{"compound": "single F_Si defect 1.5 Å beneath the Si-terminated CoSi₂(111) surface", "method": "r2SCAN+rVV10 on rescaled rev-vdW-DF2 geometries", "remark": "the same calculation in rev-vdW-DF2 missed its lab check on pure metals; the thin clean slab is slightly more stable with its upper planes slid; metastable, as the impurity lies over 1 eV lower away from the site", "substitution energy (F taken from gaseous HF minus ½ H2, Si returned to solid Si) [eV]": 3.28, "segregation energy (from the like site 6.1 Å deep, negative if this site is favored) [eV]": 0.15}
{"compound": "Al_Si in NiSi(111) (Ni/Si-terminated, site depth 2.5 Å)", "system": "axes chosen so that b < a < c", "method": "r2SCAN+rVV10 on rescaled rev-vdW-DF2 geometries", "remark": "the same calculation in rev-vdW-DF2 missed its lab check on pure metals", "substitution energy (Al taken from solid Al, Si returned to solid Si) [eV]": -0.01, "segregation energy (from the like site 4.9 Å deep, negative if this site is favored) [eV]": 0.06}